Relaxed structures from a DFT study of Ta on Si's site at the C core of the Lomer edge dislocation in SiC (F-43m)

They can include metastable forms and reference structures, such as a clean host or a free molecule. Learned potentials proposed many of the starting structures, and made any amorphous part.

The defect in the dipole's cell (C280Si279Ta, charge +1), relaxed in r2SCAN:
560
Lattice="15.3561 -15.482 -1.5404 15.3562 15.482 1.5401 0 0 12.3218" pbc="T T T"
Si 15.321 -13.818 0
C 13.922 -12.651 0
C 16.971 -12.726 0
Si 15.746 -9.398 0
Si 18.824 -9.447 -0.001
Si 12.737 -9.319 0
Si 9.729 -9.206 0
C 20.429 -8.357 -0.002
C 14.276 -8.266 0
C 17.312 -8.306 0
C 8.187 -8.196 0
C 11.271 -8.209 0
Si 6.65 -5.163 0
Si 9.725 -5.163 0
Si 12.731 -5.073 0
Si 15.724 -4.992 0
Si 18.805 -4.954 -0.001
Si 21.93 -4.913 -0.004
Si 25.157 -4.913 -0.004
C 8.187 -4.178 0
C 5.179 -4.06 0
C 11.195 -4.06 0
C 14.16 -3.907 0
C 17.207 -3.861 0
C 20.328 -3.793 0.001
C 26.759 -3.793 0.001
C 23.544 -3.747 -0.024
Si 7.038 -1.041 0
Si 9.336 -1.041 0
Si 4.182 -0.678 0
Si 12.193 -0.678 0
Si 1.135 -0.582 -0.001
Si 15.24 -0.582 0
Si 18.335 -0.511 -0.003
Si 28.753 -0.511 -0.003
Si 21.494 -0.323 -0.017
Si 25.594 -0.323 -0.017
C 15.075 -14.905 1.541
Si 14.077 -11.562 1.541
Si 17.124 -11.633 1.54
C 18.759 -10.563 1.54
C 15.666 -10.49 1.54
C 12.679 -10.375 1.54
Si 8.187 -7.184 1.54
Si 11.271 -7.187 1.54
Si 14.284 -7.198 1.54
Si 17.318 -7.197 1.54
Si 20.422 -7.217 1.54
Si 23.544 -7.221 1.54
C 6.641 -6.178 1.54
C 9.734 -6.178 1.54
C 12.776 -6.12 1.54
C 15.784 -6.084 1.54
C 18.862 -6.078 1.54
C 21.982 -6.047 1.54
Si 8.187 -3.176 1.54
Si 5.253 -3.018 1.54
Si 11.121 -3.018 1.54
Si 14.031 -2.823 1.54
Si 17.073 -2.76 1.54
Si 20.196 -2.667 1.54
Si 26.891 -2.667 1.54
Ta 23.543 -2.429 1.54
C 6.772 -2.049 1.541
C 9.602 -2.05 1.54
C 3.934 -1.759 1.54
C 12.44 -1.759 1.54
C 15.453 -1.67 1.54
C 18.529 -1.609 1.54
C 28.558 -1.609 1.54
C 21.651 -1.421 1.54
C 25.436 -1.421 1.54
Si 6.237 1.434 1.54
Si 10.138 1.433 1.54
Si 3.052 1.597 1.54
Si 13.323 1.597 1.54
Si 16.41 1.664 1.54
Si 19.427 1.769 1.541
Si 27.661 1.769 1.54
Si 22.255 2.092 1.54
Si 24.833 2.093 1.541
C 8.187 2.408 1.54
C 4.781 2.654 1.54
C 11.593 2.654 1.54
C 14.759 2.756 1.54
C 17.809 2.831 1.54
C 20.699 3.047 1.541
C 26.389 3.048 1.54
C 23.544 3.325 1.541
Si 6.62 5.94 1.539
Si 9.755 5.94 1.539
Si 12.907 6.034 1.539
Si 15.985 6.083 1.54
Si 18.994 6.162 1.54
Si 22.002 6.276 1.54
C 8.187 7.108 1.539
C 11.302 7.125 1.539
C 14.419 7.175 1.54
C 17.455 7.216 1.54
C 20.461 7.273 1.54
Si 18.999 10.409 1.54
Si 12.925 10.528 1.539
Si 16.007 10.49 1.54
C 14.524 11.621 1.54
C 17.57 11.575 1.54
Si 15.32 -13.819 3.082
C 16.971 -12.726 3.081
C 13.922 -12.65 3.082
Si 15.746 -9.398 3.081
Si 18.824 -9.447 3.081
Si 12.737 -9.319 3.081
Si 9.729 -9.206 3.081
C 20.429 -8.357 3.082
C 14.276 -8.266 3.081
C 17.312 -8.306 3.081
C 8.187 -8.196 3.081
C 11.271 -8.208 3.081
Si 6.65 -5.163 3.081
Si 9.725 -5.163 3.081
Si 12.731 -5.073 3.081
Si 15.724 -4.992 3.081
Si 18.805 -4.954 3.082
Si 21.93 -4.913 3.083
Si 25.157 -4.913 3.084
C 8.187 -4.178 3.081
C 5.179 -4.06 3.081
C 11.195 -4.06 3.08
C 14.16 -3.907 3.08
C 17.207 -3.861 3.08
C 20.328 -3.793 3.08
C 26.759 -3.792 3.079
C 23.544 -3.747 3.104
Si 7.038 -1.041 3.081
Si 9.336 -1.041 3.08
Si 4.182 -0.678 3.081
Si 12.193 -0.678 3.081
Si 1.135 -0.582 3.081
Si 15.24 -0.582 3.081
Si 18.335 -0.511 3.083
Si 28.753 -0.51 3.083
Si 21.494 -0.323 3.097
Si 25.594 -0.322 3.098
C 5.899 0.377 3.08
C 10.475 0.376 3.08
C 2.803 0.515 3.081
C 13.572 0.515 3.08
C 16.656 0.577 3.081
C 19.739 0.685 3.088
C 27.348 0.685 3.087
C 22.722 1.067 3.078
C 24.365 1.067 3.078
Si 8.187 3.574 3.08
Si 4.907 3.759 3.08
Si 11.468 3.758 3.08
Si 14.607 3.849 3.081
Si 17.654 3.92 3.082
Si 20.608 4.102 3.082
Si 26.48 4.102 3.081
Si 23.544 4.291 3.081
C 6.596 4.782 3.08
C 9.779 4.782 3.08
C 12.971 4.919 3.08
C 16.065 4.992 3.081
C 19.053 5.107 3.081
C 22.013 5.269 3.081
C 25.075 5.269 3.081
Si 11.309 8.265 3.08
Si 14.413 8.285 3.08
Si 17.447 8.284 3.081
Si 20.46 8.295 3.081
C 9.749 9.435 3.08
C 12.869 9.404 3.08
C 15.946 9.398 3.08
C 18.955 9.363 3.081
Si 14.658 12.722 3.08
Si 17.699 12.659 3.081
C 16.278 13.813 3.08
C 15.07 -14.907 4.621
Si 14.077 -11.562 4.622
Si 17.124 -11.633 4.621
C 18.76 -10.563 4.621
C 15.666 -10.49 4.621
C 12.678 -10.375 4.621
Si 8.187 -7.183 4.621
Si 11.271 -7.187 4.621
Si 14.284 -7.197 4.621
Si 17.32 -7.196 4.621
Si 20.425 -7.213 4.623
Si 23.544 -7.215 4.621
C 6.641 -6.178 4.621
C 9.734 -6.178 4.621
C 12.777 -6.119 4.621
C 15.785 -6.084 4.621
C 18.863 -6.077 4.621
C 21.981 -6.043 4.625
Si 8.187 -3.176 4.621
Si 5.252 -3.018 4.621
Si 11.123 -3.018 4.621
Si 14.036 -2.823 4.621
Si 17.088 -2.759 4.621
Si 20.244 -2.666 4.623
Si 26.844 -2.666 4.622
Si 23.544 -2.5 4.643
C 6.772 -2.049 4.621
C 9.603 -2.05 4.62
C 3.932 -1.759 4.621
C 12.443 -1.759 4.621
C 15.461 -1.67 4.621
C 18.553 -1.611 4.62
C 28.534 -1.61 4.62
C 21.759 -1.47 4.618
C 25.329 -1.469 4.618
Si 6.237 1.434 4.621
Si 10.138 1.433 4.621
Si 3.051 1.597 4.621
Si 13.324 1.596 4.621
Si 16.411 1.663 4.622
Si 19.427 1.768 4.628
Si 27.66 1.768 4.627
Si 22.254 2.09 4.624
Si 24.833 2.09 4.624
C 8.187 2.408 4.621
C 4.781 2.654 4.621
C 11.594 2.654 4.621
C 14.76 2.756 4.621
C 17.809 2.832 4.623
C 20.699 3.048 4.621
C 26.388 3.048 4.621
C 23.544 3.323 4.62
Si 6.62 5.94 4.621
Si 9.755 5.94 4.621
Si 12.907 6.034 4.621
Si 15.985 6.084 4.621
Si 18.994 6.163 4.621
Si 22.002 6.276 4.621
C 8.187 7.109 4.621
C 11.302 7.125 4.622
C 14.419 7.175 4.621
C 17.455 7.216 4.621
C 20.461 7.274 4.621
Si 18.999 10.409 4.621
Si 12.926 10.528 4.622
Si 16.007 10.49 4.621
C 14.524 11.621 4.62
C 17.57 11.575 4.621
Si 15.317 -13.82 6.161
C 13.919 -12.652 6.161
C 16.97 -12.727 6.161
Si 15.747 -9.398 6.161
Si 18.825 -9.446 6.162
Si 12.737 -9.319 6.161
Si 9.729 -9.206 6.161
C 20.43 -8.355 6.162
C 14.276 -8.266 6.161
C 17.313 -8.306 6.161
C 8.187 -8.196 6.161
C 11.27 -8.208 6.161
Si 6.649 -5.162 6.161
Si 9.725 -5.162 6.161
Si 12.733 -5.073 6.161
Si 15.727 -4.99 6.161
Si 18.814 -4.95 6.161
Si 21.958 -4.879 6.161
Si 25.129 -4.879 6.16
C 8.187 -4.178 6.161
C 5.179 -4.06 6.161
C 11.196 -4.06 6.161
C 14.163 -3.907 6.161
C 17.212 -3.861 6.161
C 20.336 -3.79 6.16
C 26.751 -3.79 6.16
C 23.544 -3.687 6.157
Si 7.038 -1.041 6.161
Si 9.337 -1.041 6.161
Si 4.18 -0.678 6.161
Si 12.195 -0.679 6.161
Si 1.13 -0.583 6.161
Si 15.245 -0.583 6.161
Si 18.348 -0.514 6.162
Si 28.74 -0.514 6.162
Si 21.54 -0.354 6.166
Si 25.548 -0.354 6.166
C 5.899 0.376 6.161
C 10.476 0.376 6.161
C 2.801 0.514 6.161
C 13.574 0.514 6.161
C 16.662 0.575 6.161
C 19.756 0.674 6.162
C 27.332 0.675 6.162
C 22.725 1.069 6.161
C 24.362 1.069 6.161
Si 8.187 3.574 6.161
Si 4.907 3.759 6.161
Si 11.468 3.758 6.161
Si 14.607 3.849 6.162
Si 17.655 3.92 6.163
Si 20.608 4.102 6.162
Si 26.479 4.102 6.162
Si 23.544 4.29 6.162
C 6.596 4.782 6.161
C 9.779 4.782 6.161
C 12.971 4.919 6.161
C 16.065 4.992 6.162
C 19.053 5.107 6.161
C 22.013 5.269 6.161
C 25.074 5.269 6.161
Si 11.306 8.269 6.163
Si 14.411 8.286 6.162
Si 17.447 8.285 6.161
Si 20.46 8.295 6.161
C 9.75 9.439 6.165
C 12.868 9.405 6.162
C 15.946 9.398 6.161
C 18.954 9.363 6.161
Si 14.643 12.723 6.161
Si 17.695 12.659 6.161
C 16.27 13.812 6.161
C 15.069 -14.907 7.701
Si 14.077 -11.562 7.7
Si 17.124 -11.633 7.701
C 18.76 -10.563 7.701
C 15.666 -10.49 7.701
C 12.678 -10.375 7.701
Si 8.188 -7.183 7.701
Si 11.272 -7.187 7.701
Si 14.285 -7.197 7.701
Si 17.322 -7.194 7.701
Si 20.431 -7.205 7.701
Si 23.544 -7.208 7.7
C 6.641 -6.178 7.702
C 9.734 -6.177 7.701
C 12.777 -6.119 7.701
C 15.787 -6.083 7.701
C 18.866 -6.075 7.701
C 21.989 -6.032 7.701
Si 8.187 -3.176 7.701
Si 5.252 -3.018 7.702
Si 11.123 -3.018 7.701
Si 14.038 -2.823 7.701
Si 17.091 -2.759 7.701
Si 20.25 -2.664 7.701
Si 26.838 -2.664 7.701
Si 23.544 -2.522 7.701
C 6.771 -2.049 7.702
C 9.603 -2.05 7.701
C 3.931 -1.759 7.701
C 12.444 -1.759 7.701
C 15.462 -1.671 7.701
C 18.556 -1.611 7.701
C 28.531 -1.611 7.701
C 21.768 -1.477 7.701
C 25.32 -1.477 7.701
Si 6.236 1.433 7.701
Si 10.139 1.433 7.701
Si 3.05 1.596 7.701
Si 13.325 1.596 7.701
Si 16.414 1.662 7.701
Si 19.434 1.762 7.702
Si 27.653 1.762 7.701
Si 22.254 2.089 7.701
Si 24.833 2.089 7.701
C 8.187 2.408 7.701
C 4.781 2.654 7.701
C 11.594 2.654 7.701
C 14.762 2.755 7.701
C 17.813 2.83 7.701
C 20.7 3.048 7.702
C 26.388 3.048 7.701
C 23.544 3.323 7.701
Si 6.621 5.942 7.702
Si 9.754 5.942 7.701
Si 12.906 6.036 7.702
Si 15.984 6.084 7.701
Si 18.994 6.163 7.702
Si 22.002 6.275 7.702
C 8.188 7.111 7.702
C 11.301 7.127 7.703
C 14.418 7.176 7.702
C 17.455 7.216 7.702
C 20.461 7.274 7.702
Si 18.998 10.409 7.701
Si 12.917 10.532 7.701
Si 16.003 10.492 7.701
C 14.519 11.622 7.701
C 17.568 11.575 7.701
Si 15.32 -13.819 9.24
C 13.922 -12.65 9.24
C 16.971 -12.726 9.241
Si 15.747 -9.398 9.241
Si 18.825 -9.446 9.24
Si 12.737 -9.319 9.241
Si 9.729 -9.206 9.241
C 20.43 -8.355 9.239
C 14.276 -8.266 9.241
C 17.313 -8.306 9.241
C 8.187 -8.196 9.242
C 11.271 -8.208 9.241
Si 6.649 -5.162 9.242
Si 9.725 -5.162 9.242
Si 12.733 -5.073 9.241
Si 15.727 -4.99 9.241
Si 18.814 -4.95 9.241
Si 21.958 -4.879 9.241
Si 25.129 -4.879 9.241
C 8.187 -4.178 9.242
C 5.178 -4.06 9.242
C 11.196 -4.06 9.241
C 14.163 -3.907 9.241
C 17.212 -3.861 9.241
C 20.336 -3.79 9.242
C 26.751 -3.79 9.241
C 23.544 -3.687 9.243
Si 7.038 -1.041 9.242
Si 9.337 -1.041 9.241
Si 4.18 -0.678 9.241
Si 12.195 -0.679 9.241
Si 1.129 -0.583 9.241
Si 15.246 -0.583 9.241
Si 18.348 -0.514 9.241
Si 28.739 -0.514 9.24
Si 21.54 -0.354 9.237
Si 25.547 -0.354 9.237
C 5.898 0.376 9.241
C 10.476 0.376 9.241
C 2.8 0.514 9.241
C 13.574 0.514 9.241
C 16.662 0.575 9.242
C 19.756 0.674 9.241
C 27.331 0.675 9.24
C 22.725 1.069 9.241
C 24.363 1.069 9.241
Si 8.187 3.575 9.241
Si 4.907 3.759 9.241
Si 11.468 3.759 9.241
Si 14.607 3.849 9.241
Si 17.655 3.92 9.24
Si 20.608 4.102 9.241
Si 26.479 4.102 9.241
Si 23.544 4.29 9.241
C 6.596 4.783 9.241
C 9.778 4.782 9.241
C 12.971 4.919 9.241
C 16.065 4.992 9.241
C 19.053 5.107 9.242
C 22.013 5.269 9.242
C 25.074 5.269 9.242
Si 11.3 8.277 9.241
Si 14.409 8.288 9.241
Si 17.446 8.285 9.241
Si 20.459 8.295 9.242
C 12.865 9.407 9.241
C 15.944 9.399 9.241
C 18.954 9.363 9.241
C 9.742 9.45 9.241
Si 14.64 12.723 9.241
Si 17.693 12.66 9.241
C 16.269 13.811 9.241
C 15.075 -14.905 10.781
Si 14.077 -11.562 10.781
Si 17.124 -11.633 10.781
C 18.76 -10.563 10.781
C 15.666 -10.49 10.781
C 12.679 -10.375 10.782
Si 8.187 -7.184 10.782
Si 11.272 -7.187 10.782
Si 14.284 -7.198 10.781
Si 17.319 -7.196 10.781
Si 20.425 -7.213 10.778
Si 23.544 -7.215 10.78
C 6.641 -6.178 10.782
C 9.734 -6.178 10.782
C 12.777 -6.119 10.782
C 15.785 -6.084 10.781
C 18.863 -6.077 10.781
C 21.981 -6.043 10.776
Si 8.187 -3.176 10.782
Si 5.252 -3.018 10.782
Si 11.123 -3.018 10.781
Si 14.036 -2.823 10.781
Si 17.088 -2.76 10.781
Si 20.243 -2.666 10.78
Si 26.844 -2.666 10.779
Si 23.544 -2.501 10.759
C 6.772 -2.049 10.782
C 9.603 -2.05 10.781
C 3.931 -1.759 10.782
C 12.443 -1.759 10.782
C 15.461 -1.67 10.782
C 18.553 -1.611 10.783
C 28.534 -1.611 10.782
C 21.758 -1.47 10.785
C 25.329 -1.47 10.785
Si 6.237 1.433 10.781
Si 10.138 1.433 10.781
Si 3.051 1.596 10.781
Si 13.324 1.596 10.781
Si 16.412 1.663 10.78
Si 19.427 1.768 10.775
Si 27.66 1.768 10.775
Si 22.254 2.089 10.779
Si 24.833 2.09 10.779
C 8.187 2.408 10.781
C 4.781 2.654 10.781
C 11.594 2.654 10.781
C 14.76 2.756 10.781
C 17.81 2.832 10.78
C 20.699 3.047 10.782
C 26.388 3.048 10.781
C 23.544 3.322 10.783
Si 6.621 5.942 10.781
Si 9.754 5.942 10.78
Si 12.906 6.036 10.78
Si 15.984 6.084 10.781
Si 18.994 6.163 10.781
Si 22.002 6.276 10.782
C 8.188 7.111 10.78
C 11.301 7.127 10.779
C 14.418 7.176 10.781
C 17.455 7.216 10.781
C 20.46 7.274 10.782
Si 18.998 10.409 10.782
Si 12.917 10.532 10.781
Si 16.003 10.492 10.781
C 14.519 11.622 10.782
C 17.568 11.575 10.782
C 5.899 0.377 12.322
C 10.475 0.376 12.321
C 2.803 0.515 12.322
C 13.572 0.515 12.322
C 16.656 0.577 12.322
C 19.739 0.685 12.315
C 27.348 0.685 12.315
C 22.723 1.066 12.325
C 24.365 1.067 12.325
Si 8.187 3.574 12.321
Si 4.907 3.759 12.321
Si 11.468 3.758 12.321
Si 14.607 3.849 12.321
Si 17.654 3.92 12.321
Si 20.608 4.102 12.321
Si 26.48 4.102 12.321
Si 23.544 4.291 12.322
C 6.596 4.782 12.321
C 9.778 4.782 12.321
C 12.971 4.919 12.321
C 16.065 4.992 12.321
C 19.053 5.107 12.322
C 22.013 5.269 12.322
C 25.075 5.269 12.322
Si 11.306 8.269 12.319
Si 14.411 8.286 12.321
Si 17.447 8.284 12.322
Si 20.459 8.295 12.322
C 9.75 9.439 12.317
C 12.868 9.405 12.321
C 15.946 9.398 12.321
C 18.954 9.363 12.322
Si 14.643 12.723 12.321
Si 17.694 12.659 12.322
C 16.27 13.812 12.322
